Compound, Space group, Case, Functional, Remark, Result
Fe4Co3Pd, No. 139, "Ru_Co (next to 4 Co and 8 Fe), 1 in 12", HSE06, doubtful: it includes the strain energy of another functional's geometry, substitution energy -0.43 eV
La5Ag2Sn, No. 140, "Y_La (12-fold site), 1 in 20", r²SCAN, -, substitution energy 0.00 eV
(100) Ta10W surface, No. 12, 11.7 Å film, r²SCAN, -, surface energy 2.91 J/m2
SrAlO3, No. 221, -, PBEsol+D3(BJ), -, bulk modulus 171 GPa
Ru7Rh2Ni, No. 156, -, r²SCAN, -, density of states within about 0.4 eV of the Fermi level 1.008 states/eV per atom
TaMn2S6, C2/m, "sheet, 1 layer", LDA, "doubtful: the k-mesh, or the interpolation on it, may be too coarse", net moment 0.58 μB/atom
SrMo17C18, No. 160, -, AM05, -, density of states within about 0.4 eV of the Fermi level 0.399 states/eV per atom
Ca2YAu2AgIn3, Cm, "Cd substituting for Ca, 1 in 6", r2SCAN+SOC, doubtful: it includes the strain energy of another functional's geometry, substitution energy 1.62 eV